Q: What does transition-state theory on r2SCAN+rVV10 (no better than guessing on published processes) give for the initial uptake of Si3H8 with no inhibitor on bare Ge(100), with buckled dimers (p(2×2)) versus amorphous SiO2 with 4.1 OH per nm² (precursor at 10 Pa) (remark: this method missed its lab check on sticking probabilities; first steps on ideal surfaces, not a film's selectivity; one patch of a glass that a learned potential made; the slab has a lower form; this approach missed its lab check on selectivity)?
A: The log10 of the uptake rate on bare Ge over that on SiO2 (400 °C) is 9.1.